DFT results

GGA-PBEsol gives Ti₂SbP in P6₃/mmc (wavelength: 555, thickness: 200) a colour coordinate b* of -6, a CIELAB chroma C*_ab of 8, a flat-surface absorptance averaged over the solar spectrum of 47 %, a visible light transmittance of a film 200 nm thick of 0.00 %, a hyperbolic bandwidth of 0.00 eV and a 555 nm reflectivity contrast between light polarizations of 3 points.
GGA-PBEsol predicts that Cs₆SiS₄ in P6₃mc (wavelength: 633, thickness: 10) has a colour coordinate b* of -4, a CIELAB chroma C*_ab of 6, a flat-surface absorptance averaged over the solar spectrum of 83 %, a visible light transmittance of a film 10 nm thick of 87 %, a hyperbolic bandwidth of 0.00 eV and a 633 nm reflectivity contrast between light polarizations of 2 points.
r²SCAN predicts that Sn₂CuZr in P4/nmm (wavelength: 633, thickness: 10) has a colour coordinate b* of 0.0, a CIELAB chroma C*_ab of 1, a flat-surface absorptance averaged over the solar spectrum of 44 %, a visible light transmittance of a film 10 nm thick of 19 %, a hyperbolic bandwidth of 0.00 eV and a 633 nm reflectivity contrast between light polarizations of 6 points.
GGA-PBEsol predicts that full-Heusler SnHfNi₂ (wavelength: 555, thickness: 200) has a colour coordinate b* of -2, a CIELAB chroma C*_ab of 4, a flat-surface absorptance averaged over the solar spectrum of 51 %, a visible light transmittance of a film 200 nm thick of 0.00 %, a hyperbolic bandwidth of 0.00 eV and a 555 nm reflectivity contrast between light polarizations of 0 points.
r²SCAN gives HgPb2Sb2 in R-3m (wavelength: 633, thickness: 10) a colour coordinate b* of -4, a CIELAB chroma C*_ab of 5, a flat-surface absorptance averaged over the solar spectrum of 19 %, a visible light transmittance of a film 10 nm thick of 19 %, a hyperbolic bandwidth of 0.00 eV and a 633 nm reflectivity contrast between light polarizations of 14 points.
GGA-PBEsol predicts that Ta2Ru in I4/mmm (wavelength: 633, thickness: 10) has a colour coordinate b* of -3, a CIELAB chroma C*_ab of 4, a flat-surface absorptance averaged over the solar spectrum of 37 %, a visible light transmittance of a film 10 nm thick of 14 %, a hyperbolic bandwidth of 0.00 eV and a 633 nm reflectivity contrast between light polarizations of 8 points.
GGA-PBEsol gives Pd₅La in P6/mmm (wavelength: 633, thickness: 10) a colour coordinate b* of 1, a CIELAB chroma C*_ab of 1, a flat-surface absorptance averaged over the solar spectrum of 38 %, a visible light transmittance of a film 10 nm thick of 20 %, a hyperbolic bandwidth of 0.00 eV and a 633 nm reflectivity contrast between light polarizations of 9 points.
GGA-PBEsol predicts that In₂Sc₂Se in R3̄m (wavelength: 633, thickness: 10) has a colour coordinate b* of 3, a CIELAB chroma C*_ab of 7, a flat-surface absorptance averaged over the solar spectrum of 41 %, a visible light transmittance of a film 10 nm thick of 35 %, a hyperbolic bandwidth of 0.00 eV and a 633 nm reflectivity contrast between light polarizations of 8 points.
r²SCAN gives Cu₅SrP₃ in Cmcm (wavelength: 633, thickness: 10) a colour coordinate b* of -6, a CIELAB chroma C*_ab of 7, a flat-surface absorptance averaged over the solar spectrum of 53 %, a visible light transmittance of a film 10 nm thick of 38 %, a hyperbolic bandwidth of 0.00 eV and a 633 nm reflectivity contrast between light polarizations of 23 points.
GGA-PBEsol predicts that Pt5HgP in P4/mmm (wavelength: 633, thickness: 10) has a colour coordinate b* of 7, a CIELAB chroma C*_ab of 7, a flat-surface absorptance averaged over the solar spectrum of 37 %, a visible light transmittance of a film 10 nm thick of 18 %, a hyperbolic bandwidth of 0.00 eV and a 633 nm reflectivity contrast between light polarizations of 7 points.
r²SCAN predicts that Y2Mn5Co12 in R3m (wavelength: 633, thickness: 10) has a colour coordinate b* of 0.0, a CIELAB chroma C*_ab of 1, a flat-surface absorptance averaged over the solar spectrum of 39 %, a visible light transmittance of a film 10 nm thick of 20 %, a hyperbolic bandwidth of 0.00 eV and a 633 nm reflectivity contrast between light polarizations of 1 points.
GGA-PBEsol predicts that NiSm₃Si₂ in Pnma (wavelength: 633, thickness: 10) has a colour coordinate b* of 4, a CIELAB chroma C*_ab of 4, a flat-surface absorptance averaged over the solar spectrum of 47 %, a visible light transmittance of a film 10 nm thick of 30 %, a hyperbolic bandwidth of 0.00 eV and a 633 nm reflectivity contrast between light polarizations of 10 points.
r2SCAN+rVV10 gives Cd₁₁Na₃ in Immm (wavelength: 950, thickness: 10) a colour coordinate b* of 2, a CIELAB chroma C*_ab of 2, a flat-surface absorptance averaged over the solar spectrum of 22 %, a visible light transmittance of a film 10 nm thick of 25 %, a hyperbolic bandwidth of 0.00 eV and a 950 nm reflectivity contrast between light polarizations of 7 points.
r²SCAN predicts that Y3IrGa3 in Cmcm (wavelength: 633, thickness: 10) has a colour coordinate b* of 8, a CIELAB chroma C*_ab of 8, a flat-surface absorptance averaged over the solar spectrum of 46 %, a visible light transmittance of a film 10 nm thick of 34 %, a hyperbolic bandwidth of 0.00 eV and a 633 nm reflectivity contrast between light polarizations of 8 points.
GGA-PBEsol gives BiNbTi₂ in P4₂/mmc (wavelength: 633, thickness: 10) a colour coordinate b* of 0.0, a CIELAB chroma C*_ab of 3, a flat-surface absorptance averaged over the solar spectrum of 41 %, a visible light transmittance of a film 10 nm thick of 22 %, a hyperbolic bandwidth of 0.00 eV and a 633 nm reflectivity contrast between light polarizations of 7 points.
r²SCAN gives AlMoFe₂ in Fm3̄m (wavelength: 633, thickness: 10) a colour coordinate b* of -3, a CIELAB chroma C*_ab of 4, a flat-surface absorptance averaged over the solar spectrum of 41 % and a visible light transmittance of a film 10 nm thick of 18 %.
GGA-PBEsol gives PrPd2O4 in I41/a (wavelength: 633, thickness: 10) a colour coordinate b* of -10, a CIELAB chroma C*_ab of 11, a flat-surface absorptance averaged over the solar spectrum of 70 %, a visible light transmittance of a film 10 nm thick of 66 %, a hyperbolic bandwidth of 0.24 eV and a 633 nm reflectivity contrast between light polarizations of 9 points.
GGA-PBEsol predicts that La2Te in I4/mmm (wavelength: 633, thickness: 10) has a colour coordinate b* of 24.7, a CIELAB chroma C*_ab of 25, a flat-surface absorptance averaged over the solar spectrum of 41 %, a visible light transmittance of a film 10 nm thick of 45 %, a hyperbolic bandwidth of 0.00 eV and a 633 nm reflectivity contrast between light polarizations of 15 points.
GGA-PBEsol gives NbLaSi₃ in P6₃/mmc (wavelength: 633, thickness: 10) a colour coordinate b* of -3, a CIELAB chroma C*_ab of 3, a flat-surface absorptance averaged over the solar spectrum of 48 %, a visible light transmittance of a film 10 nm thick of 19 %, a hyperbolic bandwidth of 0.00 eV and a 633 nm reflectivity contrast between light polarizations of 1 points.
r²SCAN predicts that Sc₂S in Pnma (wavelength: 633, thickness: 10) has a colour coordinate b* of 10, a CIELAB chroma C*_ab of 10, a flat-surface absorptance averaged over the solar spectrum of 50 %, a visible light transmittance of a film 10 nm thick of 37 %, a hyperbolic bandwidth of 0.00 eV and a 633 nm reflectivity contrast between light polarizations of 3 points.
r²SCAN gives PtGe2 in Pnnm (wavelength: 633, thickness: 10) a colour coordinate b* of -6, a CIELAB chroma C*_ab of 6, a flat-surface absorptance averaged over the solar spectrum of 51 %, a visible light transmittance of a film 10 nm thick of 29 %, a hyperbolic bandwidth of 0.01 eV and a 633 nm reflectivity contrast between light polarizations of 11 points.
GGA-PBEsol gives La₃LiSe₄ in Pm3̄m (wavelength: 633, thickness: 10) a colour coordinate b* of -3, a CIELAB chroma C*_ab of 4, a flat-surface absorptance averaged over the solar spectrum of 66 %, a visible light transmittance of a film 10 nm thick of 74 %, a hyperbolic bandwidth of 0.00 eV and a 633 nm reflectivity contrast between light polarizations of 0 points.
GGA-PBEsol predicts that Sc₅S₇ in C2/m (wavelength: 633, thickness: 10) has a colour coordinate b* of -9, a CIELAB chroma C*_ab of 9, a flat-surface absorptance averaged over the solar spectrum of 70 %, a visible light transmittance of a film 10 nm thick of 61 %, a hyperbolic bandwidth of 0.47 eV and a 633 nm reflectivity contrast between light polarizations of 5 points.
GGA-PBEsol predicts that Hf₃O in R3̄c (wavelength: 555, thickness: 200) has a colour coordinate b* of -1, a CIELAB chroma C*_ab of 2, a flat-surface absorptance averaged over the solar spectrum of 45 %, a visible light transmittance of a film 200 nm thick of 0.00 %, a hyperbolic bandwidth of 0.00 eV and a 555 nm reflectivity contrast between light polarizations of 4 points.